LiGaSi2O6 (space group C2/c), (001) surface, 9.9 Å film by HISS (remark: doubtful: it includes the strain energy of another functional's geometry) → γ<sub>surf</sub> 1.52 J/m^2
AlNaSe<sub>2</sub> (space group I4/mcm, no. 140), (100) surface, 7.5 Å slab by HISS (remark: doubtful: it includes the strain energy of another functional's geometry) → γ<sub>surf</sub> 0.15 J/m^2
VMnRbBr<sub>6</sub> (space group P312, no. 149), (11-20) surface, 13.3 Å slab by GAM (remark: doubtful: it includes the strain energy of another functional's geometry) → γ<sub>surf</sub> 0.06 J/m^2
Al<sub>2</sub>Ga<sub>2</sub>Ca (space group P4/nmm, no. 129), (100) surface, 6.4 Å slab by DFT (r2SCAN) → γ<sub>surf</sub> 0.88 J/m^2
CaMnNiP2 (space group I-4m2), (100) slab, film 3.8 angstroms in thickness by DFT (PBEsol) → γ<sub>surf</sub> 1.55 J/m^2
In<sub>2</sub>ZnPd<sub>8</sub> (space group C2/m, no. 12), (110) surface, 11.7 Å slab by TM (remark: doubtful: it includes the strain energy of another functional's geometry) → γ<sub>surf</sub> 1.94 J/m^2
Ru (space group R-3m, no. 166), (0001) surface, 17.1 Å slab by DFT (r2SCAN) → γ<sub>surf</sub> 2.67 J/m^2
ZnHgCd<sub>3</sub>S<sub>5</sub> (space group R3m, no. 160), (11-20) surface, 6.1 Å slab by PBEsol+D3 (remark: doubtful: it includes the strain energy of another functional's geometry) → γ<sub>surf</sub> 0.67 J/m^2